Simulation summary

Compound & Symmetry & Case & Method & Remark & Net spin moment of the cell [μB] \\
\hline
Sr₂FeTaO₆ & Fm3̄m & F atom occupying an O lattice site, 1 in 24 & r²SCAN & not the ground state & 19 \\